DFT results

Q: What does SCAN give for trigonal potassium chromium disulfide (10-10) (space group P-3m1) (d_slab = 12.4 Å)?
A: The net spin moment is 0.75 Bohr magnetons per atom.

Q: What does HISS give for cubic HfMnIrRh (110) (space group F-43m) (d_slab = 6.6 Å)?
A: The net spin moment is 1.21 Bohr magnetons per atom.

Q: What does PBEsol give for monoclinic Fe2Pd8Sb (100) (space group C2/m) (d_slab = 20.0 Å)?
A: The net spin moment is 0.73 Bohr magnetons per atom.

Task: estimate the PBEsol result for the (100) surface of Mn2FeCo (space group I4/mmm) (5.2 Å film) (remark: doubtful).
Answer: net spin moment 0.83 Bohr magnetons per atom

Q: What does r²SCAN give for orthorhombic Co5Ni3B4 (space group Amm2)?
A: The net spin moment is 0.61 Bohr magnetons per atom.

Task: estimate the r²SCAN result for the (100) surface of URh2Ge2 (space group P4/nmm) (6.2 Å film) (remark: not the ground state; doubtful: the cell's symmetry or starting geometry may have kept it from a lower structure).
Answer: net spin moment 0.39 Bohr magnetons per atom

Task: estimate the PBEsol result for Ag2Mn2TiSe6 (space group P-31m).
Answer: net spin moment 0.68 Bohr magnetons per atom

Task: estimate the LDA result for hexagonal caesium manganese bromide (space group P63/mmc) (remark: not the ground state).
Answer: net spin moment 1.00 Bohr magnetons per atom

Task: estimate the PBEsol result for a (10-10) thin film of AgTl2VCl6 (slab thickness of about 12 Å, indexed in the ordered cell, Cl atoms nearest the surface replaced with I).
Answer: net spin moment 0.20 Bohr magnetons per atom

Q: What does PBEsol give for monoclinic EuTiO3Cl (space group C2/m)?
A: The net spin moment is 1.00 Bohr magnetons per atom.

Q: What does HISS give for trigonal Ir2InO6 (space group P-31m) (remark: doubtful: the cell's symmetry or starting geometry may have kept it from a lower structure)?
A: The net spin moment is 0.33 Bohr magnetons per atom.

Task: estimate the r²SCAN result for rhombohedral Fe2Co2Al (0001) (space group R-3m) (d_slab = 12.4 Å).
Answer: net spin moment 1.67 Bohr magnetons per atom

Task: estimate the HSE06 result for monoclinic Fe4Pt3Pd2 (100) (space group C2/m) (d_slab = 8.0 Å).
Answer: net spin moment 1.71 Bohr magnetons per atom

Task: estimate the r²SCAN result for orthorhombic SrEuAu2Zn4Ge2 (space group Amm2).
Answer: net spin moment 0.69 Bohr magnetons per atom

Task: estimate the optPBE-vdW result for the (101) surface of RhCo2 (space group P4/nmm) (10.0 Å film).
Answer: net spin moment 1.20 Bohr magnetons per atom

Task: estimate the HSE12s result for tetragonal Na2Fe2OSe2 (100) (space group I4/mmm) (d_slab = 4.0 Å).
Answer: net spin moment 1.14 Bohr magnetons per atom

Task: estimate the HSEsol result for NaCeSe2 (space group R-3m).
Answer: net spin moment 0.25 Bohr magnetons per atom

Q: What does LDA+SOC give for hexagonal Fe3As (0001) (space group P63/mmc) (d_slab = 6.3 Å)?
A: The net spin moment is 1.75 Bohr magnetons per atom.

Q: What does HSE06 give for trigonal Cs2NaFeH6 (11-20) (space group P-3m1) (d_slab = 12.3 Å)?
A: The net spin moment is 0.10 Bohr magnetons per atom.

Q: What does HSEsol give for a (110) thin film of RhCu4Al5 (roughly 9 Å in thickness, a {310} face of the cubic parent, outermost copper substituted with cobalt) (remark: doubtful)?
A: The net spin moment is 0.18 Bohr magnetons per atom.

Q: What does r²SCAN give for α-TeVO4 (001) (space group P21/c) (d_slab = 18.1 Å)?
A: The net spin moment is 0.17 Bohr magnetons per atom.

Q: What does LDA give for monoclinic Fe2Ir5Ni2 (001) (space group C2/m) (d_slab = 11.1 Å) (remark: not the ground state)?
A: The net spin moment is 0.65 Bohr magnetons per atom.

Q: What does HSE06 give for orthorhombic MnCoAlB2 (010) (space group Amm2) (d_slab = 7.2 Å)?
A: The net spin moment is 0.72 Bohr magnetons per atom.

Q: What does r²SCAN give for orthorhombic Mn5Ga6 (001) (space group Immm) (d_slab = 17.7 Å)?
A: The net spin moment is 1.54 Bohr magnetons per atom.